- vacuum-separated ZrO2 (001) slab containing 6 cation planes and constructed from the non-centrosymmetric orthorhombic structure (space group Pca2_1), polarization along c, 1×2 surface cell, positive and negative polar surfaces bearing 2 OH⁻ and 2 H⁺ respectively, Sc-doped (2 on Zr sites, with 1 O vacancy, per 53 Å² cell), dopants in the surface cation layer on the negative side: one-shot HSE06 on r2SCAN+rVV10 orbitals and geometries (remark: the same calculation in r2SCAN+rVV10 missed its lab check; the doped film is only metastable with the dopants in the middle; includes a lasting rearrangement of the host with the dopants in the middle; includes a rearrangement of a face with the dopants in the middle) E_seg, energy with the dopants at the segregated site minus that with them at the film center -0.275 eV per Sc